{"formula": "BaAu2SiS4", "sg": "I222", "xc": "r2SCAN+rVV10", "calculated density [g/cm3]": 5.95, "atomization energy per atom [eV/atom]": 4.35}
{"formula": "CsSc2AsS2", "sg": "P-3m1", "xc": "r2SCAN+rVV10", "calculated density [g/cm3]": 4.20, "signed distance to the hull of all other phases (positive above) [meV per atom]": 9, "atomization energy per atom [eV/atom]": 4.94}
{"formula": "BeBaLi₂As₂", "sg": "C2/m, No. 12", "xc": "r²SCAN", "calculated density [g/cm3]": 3.66, "atomization energy per atom [eV/atom]": 3.26}
{"formula": "Pd₂RbSb₂", "sg": "I4/mmm, No. 139", "case": "without spin polarization", "xc": "r²SCAN", "calculated density [g/cm3]": 6.43, "atomization energy per atom [eV/atom]": 3.29, "DOS(E_F) [per eV per atom]": 0.49}
{"formula": "Li2TiTe3", "sg": "C2/m", "xc": "r2SCAN+rVV10", "calculated density [g/cm3]": 5.09, "signed distance to the hull of all other phases (positive above) [meV per atom]": 60, "atomization energy per atom [eV/atom]": 3.56}
{"formula": "MgNaN", "sg": "P-42₁m, No. 113", "xc": "r²SCAN", "calculated density [g/cm3]": 2.51, "signed distance to the hull of all other phases (positive above) [meV per atom]": 79, "atomization energy per atom [eV/atom]": 2.98}
{"formula": "IrCrO₄", "sg": "Pmmm, No. 47", "xc": "r²SCAN", "calculated density [g/cm3]": 8.42, "signed distance to the hull of all other phases (positive above) [meV per atom]": 19, "atomization energy per atom [eV/atom]": 5.22, "DOS(E_F) [per eV per atom]": 0.29}
{"formula": "La3Mg4Cd4", "sg": "R-3m", "xc": "r²SCAN", "calculated density [g/cm3]": 5.44, "atomization energy per atom [eV/atom]": 2.37, "DOS(E_F) [per eV per atom]": 0.518}
{"formula": "RhSbSe", "sg": "Pca2₁, No. 29", "xc": "r2SCAN+D4", "calculated density [g/cm3]": 8.46, "signed distance to the hull of all other phases (positive above) [meV per atom]": -135, "observed": "RhSbSe (pyrite type, P213): density = 8.56 g/cm³ (298 K, ordered, X-ray density)"}
{"formula": "Ag2CuF4", "sg": "Cmce", "xc": "r²SCAN", "calculated density [g/cm3]": 6.43, "signed distance to the hull of all other phases (positive above) [meV per atom]": 39, "atomization energy per atom [eV/atom]": 3.30}
{"formula": "MoRuCl₆", "sg": "R3, No. 146", "xc": "r2SCAN+U", "calculated density [g/cm3]": 3.41, "signed distance to the hull of all other phases (positive above) [meV per atom]": 11}
{"formula": "ordered Na₀.₅Li₀.₅SbO₂", "sg": "Pc, No. 7", "xc": "GGA-PBE", "calculated density [g/cm3]": 3.67, "signed distance to the hull of all other phases (positive above) [meV per atom]": 26, "atomization energy per atom [eV/atom]": 4.09}
{"formula": "ZnAuNb", "sg": "P-6m2, No. 187", "xc": "r²SCAN", "calculated density [g/cm3]": 12.05, "signed distance to the hull of all other phases (positive above) [meV per atom]": 106, "atomization energy per atom [eV/atom]": 3.89, "DOS(E_F) [per eV per atom]": 0.76}
{"formula": "Mg2AlSi2N5", "sg": "P21", "xc": "r²SCAN", "calculated density [g/cm3]": 3.17, "signed distance to the hull of all other phases (positive above) [meV per atom]": 30, "atomization energy per atom [eV/atom]": 5.42}
{"formula": "IBrCl2", "sg": "P-1", "xc": "r2SCAN+D4", "calculated density [g/cm3]": 3.49}
{"formula": "Ta₄B₃C₂", "sg": "Cmcm, No. 63", "xc": "GGA-PBE", "calculated density [g/cm3]": 13.58, "signed distance to the hull of all other phases (positive above) [meV per atom]": -11, "atomization energy per atom [eV/atom]": 8.14, "DOS(E_F) [per eV per atom]": 0.17}
{"formula": "ZnAu₂Rb₂As₂", "sg": "C2/m, No. 12", "xc": "r²SCAN", "calculated density [g/cm3]": 5.37, "atomization energy per atom [eV/atom]": 2.72}
{"formula": "Pb₂Ir", "sg": "I4/mmm, No. 139", "xc": "GGA-PBE", "calculated density [g/cm3]": 13.42, "atomization energy per atom [eV/atom]": 4.17, "DOS(E_F) [per eV per atom]": 0.75}
{"formula": "SrCo2P2", "sg": "I4/mmm", "xc": "GGA-PBEsol", "calculated density [g/cm3]": 5.59, "DOS(E_F) [per eV per atom]": 0.67}
{"formula": "AlBeLi₂H₆", "sg": "P-3, No. 147", "xc": "r²SCAN", "calculated density [g/cm3]": 0.99, "signed distance to the hull of all other phases (positive above) [meV per atom]": 147, "atomization energy per atom [eV/atom]": 2.58}
{"formula": "Ag₂Gd", "sg": "Imma, No. 74", "xc": "r²SCAN", "calculated density [g/cm3]": 9.28, "signed distance to the hull of all other phases (positive above) [meV per atom]": 6, "atomization energy per atom [eV/atom]": 3.50, "DOS(E_F) [per eV per atom]": 0.58}
{"formula": "Ta₆Na₂B₃S₆", "sg": "P-31m, No. 162", "xc": "r²SCAN", "calculated density [g/cm3]": 7.93, "signed distance to the hull of all other phases (positive above) [meV per atom]": 39, "atomization energy per atom [eV/atom]": 6.23, "DOS(E_F) [per eV per atom]": 0.18}
{"formula": "SnLiN", "sg": "P6₃mc, No. 186", "xc": "optB86b-vdW", "calculated density [g/cm3]": 5.11, "signed distance to the hull of all other phases (positive above) [meV per atom]": 31}
{"formula": "Rh₂BaSb₂", "sg": "P4/nmm, No. 129", "xc": "r2SCAN+rVV10", "calculated density [g/cm3]": 8.51, "atomization energy per atom [eV/atom]": 4.68, "DOS(E_F) [per eV per atom]": 0.534}
{"formula": "(C₁₂H₈Cl)Cl", "sg": "P-1, No. 2", "xc": "r2SCAN+D4", "calculated density [g/cm3]": 1.53, "signed distance to the hull of all other phases (positive above) [meV per atom]": 242}
{"formula": "NaTcO₅As", "sg": "Pna2₁, No. 33", "xc": "r²SCAN", "calculated density [g/cm3]": 4.06, "signed distance to the hull of all other phases (positive above) [meV per atom]": 31, "atomization energy per atom [eV/atom]": 4.69}
{"formula": "PbEu2I6", "sg": "P42/m", "xc": "r²SCAN", "calculated density [g/cm3]": 3.57, "signed distance to the hull of all other phases (positive above) [meV per atom]": 19, "atomization energy per atom [eV/atom]": 3.12}
{"formula": "AsTeI", "sg": "P3m1, No. 156", "xc": "r2SCAN+rVV10", "calculated density [g/cm3]": 5.71, "signed distance to the hull of all other phases (positive above) [meV per atom]": -30, "atomization energy per atom [eV/atom]": 2.46}
{"formula": "TiMnNaTe₄", "sg": "Pm, No. 6", "xc": "r²SCAN", "calculated density [g/cm3]": 4.97, "signed distance to the hull of all other phases (positive above) [meV per atom]": 37, "atomization energy per atom [eV/atom]": 3.33, "DOS(E_F) [per eV per atom]": 0.32}
{"formula": "10H-ZnS", "xc": "r²SCAN", "calculated density [g/cm3]": 4.13, "signed distance to the hull of all other phases (positive above) [meV per atom]": -599, "atomization energy per atom [eV/atom]": 3.19, "observed": "ZnS (phase not stated): cohesive energy = 3.18 eV per atom (bulk 3D crystal); ZnS (β, hexagonal 6mm, P63mc): density = 4.1 g/cm³ (single crystal)"}
{"formula": "Hf2OsAl", "sg": "Fm-3m", "xc": "r²SCAN", "calculated density [g/cm3]": 13.40, "signed distance to the hull of all other phases (positive above) [meV per atom]": 223, "atomization energy per atom [eV/atom]": 6.51, "DOS(E_F) [per eV per atom]": 1.01}
{"formula": "Fe2O(PO4)", "sg": "P4122", "xc": "r2SCAN+U", "calculated density [g/cm3]": 4.10, "signed distance to the hull of all other phases (positive above) [meV per atom]": 4, "observed": "Fe2O(PO4) (Pnma): density = 4.18 g/cm³ (single crystal, direct density measurement)"}